Compound  Space group  Functional  Result
Fe4CoGa2  R-3m  r2SCAN meta-GGA  field gradient Vzz (Co) -0.35 ×10²¹ V/m²; field gradient's asymmetry (Co) 0.00; quadrupole coupling size (Co) 3.56 MHz; highest NQR line (Co) 0.763 MHz; field gradient Vzz (Ga) 1.60 ×10²¹ V/m²; field gradient's asymmetry (Ga) 0.00
CdAg2Cs3Cl9  P-3m1  r2SCAN+rVV10  field gradient Vzz (Ag) -0.24 ×10²¹ V/m²; field gradient's asymmetry (Ag) 0.00; field gradient Vzz (Cd) -0.51 ×10²¹ V/m²; field gradient's asymmetry (Cd) 0.00
Pu3K4SbS8  R-3m  r2SCAN+rVV10  field gradient Vzz (Sb) -3.97 ×10²¹ V/m²; field gradient's asymmetry (Sb) 0.00; quadrupole coupling size (Sb) 52.2 MHz; highest NQR line (Sb) 15.7 MHz
Al3Au3Mn2  P63/mcm  r2SCAN meta-GGA  field gradient Vzz (Mn) -1.71 ×10²¹ V/m²; field gradient's asymmetry (Mn) 0.00; quadrupole coupling size (Mn) 13.6 MHz; highest NQR line (Mn) 4.09 MHz; field gradient Vzz (Al) -3.28 ×10²¹ V/m²; field gradient's asymmetry (Al) 0.53